{"compound": "acetylacetone (enol) adsorbed on Si(100)-(2×1), with one Cl on each dimer atom", "system": "adsorbed as the whole molecule, 0.85 per square nanometre", "method": "r2SCAN+rVV10", "remark": "not checked against measurements", "adsorption energy E_ads (negative = exothermic) [eV]": -0.39}
{"compound": "COS/a-SiO2 with 4.1 surface OH groups per nm²", "system": "adsorbed as the whole molecule, 0.69 per square nanometre", "method": "r2SCAN+rVV10", "remark": "this method missed its lab check; one small patch, and a learned potential made the glass; the surface is metastable, as it has a lower form", "adsorption energy E_ads (negative = exothermic) [eV]": -0.46}
{"compound": "HCHO on Ru(10-15)", "method": "r2SCAN+rVV10//rev-vdW-DF2", "remark": "the same calculation in rev-vdW-DF2 missed its lab check", "E_ads (negative if bound) [eV]": -2.06, "E_f [CH4(g)/H2O(g)/H2(g) reference] [eV]": 0.55}
{"compound": "atomic O adsorbed on chlorinated monoclinic HfO2(-111), with 2.3 terminal Cl and 6.9 bridging Cl per nm²", "system": "coverage 0.76 per nm²", "method": "rev-vdW-DF2//r2SCAN+rVV10", "remark": "not checked against measurements; a bond of the surface opens", "adsorption energy E_ads (negative = exothermic) [eV]": -4.83, "adsorption energy using one-half the total energy of free O2 as the zero [eV]": -1.75}